Calculated properties

* BaBi2Te4, 2D form: PBEsol+SOC reciprocal of the direction-averaged inverse hole effective mass 0.535 m0
* YLuSe2F2 (#166), -1.6% (0001) biaxial strain: DFT (PBE) reciprocal of the direction-averaged inverse hole effective mass 0.403 m0, total energy per atom referenced to zero strain 5.201 meV per atom, ⟨σ_∥⟩ (tension positive) -2.547 GPa